Experimentally, CrF2 (distorted rutile, P21/c) has an ordered moment of 4 μB (for Cr). DFT-r2SCAN gives CrF2 [I4/mmm] a largest atomic moment of 2.88 μB, a magnetisation of 0.07 T and a lead of parallel spins over the best other order of -233 meV per magnetic atom.
DFT-r2SCAN predicts that SnNa2S3 [P21] has a computed band gap of 1.94 eV.